Computed values

r2SCAN+U run on Cr2WF8 (chromium tungsten fluoride) (P-1, No. 2) finished: elastic constant (C44) = 37.2 GPa, elastic constant (C55) = 27.6 GPa, elastic constant (C66) = 12.7 GPa, elastic constant (C14) = 0.2 GPa, elastic constant (C15) = 0.6 GPa, elastic constant (C16) = -2.6 GPa
DFT (r2SCAN) run on Ca3Pd2Ge3 (Cmcm) finished: states at the Fermi level = 0.59 per eV per atom
DFT (r2SCAN) run on intermetallic Zr6RhGa (R-3, No. 148) finished: formation energy = -0.33 eV per atom
DFT (r2SCAN) run on intermetallic ZrIr4Zn2Ga (P4/mmm, No. 123), 193Ir Mössbauer spectrum finished: isomer shift against Ir metal (Ir) = -0.63 mm/s
DFT (r2SCAN) run on intermetallic HfPdAuZn (F-43m, No. 216) finished: volume = 16.8 Å³ per atom
DFT (r2SCAN) run on LaMgPdGe2 (lanthanum magnesium palladium germanide) (I-4m2, No. 119) (remark: metallic, and in good metals electrons carry most of the heat) finished: electronic thermal conductivity by Wiedemann Franz at 300 K = 36 W/(m K), bulk over shear modulus = 1.66, longitudinal sound speed = 4.90 km/s, transverse sound speed = 2.83 km/s, mean sound speed = 3.15 km/s, Debye temperature = 344 K, minimum lattice thermal conductivity = 0.79 W/(m K)
r2SCAN+rVV10 shifted to the HSE06 gap run on LiAlTe2 (I-42d) finished: refractive index at long wavelengths = 2.40, electronic permittivity = 5.76, refractive index at 589 nm = 2.56, birefringence at long wavelengths = 0.012, birefringence at 589 nm = 0.025, Abbe number = 12
DFT (r2SCAN) run on CaNiIrGa2 (I-4m2) finished: wavelength (dip in reflectance) = 700 nm, reflectance (dip in reflectance) = 54 %
r2SCAN+U run on TlNiGaO4 (thallium nickel gallium oxide) (Imma, No. 74) finished: nearest neighbours (Ga–O) = 1.88 Å, nearest neighbours (Ni–O) = 2.07 Å, nearest neighbours (Tl–O) = 2.23 Å
DFT (r2SCAN) run on Y8C4Bi (C2/m, No. 12) finished: log moment slope with log volume = 0.60, hydrostatic bulk modulus = 68.7 GPa
DFT (r2SCAN) run on dipalladium silicide (P4/nmm, No. 129) finished: bulk modulus = 177 GPa
DFT (r2SCAN) run on CuHf4S8 (copper hafnium sulfide) (F-43m, No. 216) finished: permittivity at 633 nm (ε1) = 10, permittivity at 633 nm (ε2) = 1.5
r2SCAN+U+rVV10 run on MnSO3·3H2O (P212121) finished: largest spin moment within a sphere = 4.27 μB, best other order less best altermagnet = -0.2 meV per magnetic atom
r2SCAN+rVV10 run on Ba2Sr2Bi2O (barium strontium bismuth oxide) (I4/mmm, No. 139) finished: electron mass (in the ab plane) = 0.15 m_e, electron mass (along c) = 1.0 m_e
DFT (r2SCAN) run on intermetallic Ni15RhAl4 (P4/mmm, No. 123) finished: mean Bader charge (Ni) = -0.52 e, mean Bader charge (Rh) = -0.29 e, mean Bader charge (Al) = 2.04 e
DFT (r2SCAN) run on lithium strontium hexafluoroaluminate (P2_1/c, No. 14) finished: bulk over shear modulus = 2.02, longitudinal sound speed = 4.59 km/s, transverse sound speed = 2.51 km/s, mean sound speed = 2.79 km/s, Debye temperature = 364 K, minimum lattice thermal conductivity = 1.0 W/(m K)
DFT (r2SCAN) run on La5AuSn2 (Pbam) finished: unscreened plasma energy of free electrons = 1.57 eV, least unscreened plasma energy over polarisations = 1.31 eV, lowest plasmon = 12.12 eV, plasmonic quality −ε1/ε2 at 633 nm = 0.07, sunlight absorbed by an opaque piece = 46 %, daylight through a 10 nm film = 32 %
hybrid DFT (HSE06) run on BiSrBaSbO6 (R3, No. 146) finished: calculated band gap = 3.10 eV
DFT (r2SCAN) run on CaRu2Ge2 (I4/mmm) finished: unscreened plasma energy of free electrons = 2.98 eV, least unscreened plasma energy over polarisations = 2.21 eV, lowest plasmon = 18.91 eV, sunlight absorbed by an opaque piece = 51 %, daylight through a 10 nm film = 33 %, width of hyperbolic range = 0.00 eV
r2SCAN+U run on MnAl2WO8 (manganese aluminum tungsten oxide) (Cmmm, No. 65) finished: distance to the next valence band of its spin = 0.35 eV
DFT (r2SCAN) run on V2Te3 (P21/m) (remark: metallic, and in good metals electrons carry most of the heat) finished: bulk over shear modulus = 1.56, longitudinal sound speed = 3.77 km/s, transverse sound speed = 2.21 km/s, mean sound speed = 2.45 km/s, Debye temperature = 250 K, minimum lattice thermal conductivity = 0.53 W/(m K)
r2SCAN+rVV10 run on intermetallic La2InBi (Cmcm, No. 63) finished: states at the Fermi level = 0.42 per eV per atom
DFT (r2SCAN) run on VNiGe (vanadium nickel germanide) (Pnma, No. 62) finished: volume = 13.2 Å³ per atom
DFT (r2SCAN) run on intermetallic Sr2Mg15Ag2 (R-3m, No. 166) finished: interband ε2 (3 eV) = 4.8, interband ε2 (5 eV) = 1.3